First-principles data

DFT-PBEsol predicts that ordered In0.2Al0.8Sb [R3m, no. 160] has a hole mass (harmonic mean over directions) of 0.158 m_e.

DFT-r2SCAN predicts that ordered Ge0.25Si0.75 [Pmm2, no. 25] (at 4 GPa) has a hole mass (harmonic mean over directions) of 0.198 m_e.

DFT-PBEsol gives orthorhombic tridymite (SiO2) [C222_1, no. 20] (remark: doubtful) a hole mass (harmonic mean over directions) of 2.424 m_e.

DFT-PBEsol gives ordered CuGa0.5Al0.5Se2 [I-4, no. 82] (+1.5% uniaxial strain along [100]) a hole mass (harmonic mean over directions) of 0.194 m_e, an energy relative to the unstrained cell of 0.781 meV/atom and a uniaxial stress, positive in tension of 0.809 GPa.